Simulation summary

At the SevenNet-0 (machine-learned potential) level, TaNbCo2Ge2 in P-4m2 shows a volume of 16 Å³ per atom.
At the DFT (r2SCAN) level, PbZn4SSe4 in I-4m2, no. 119 shows a volume of 25 Å³ per atom.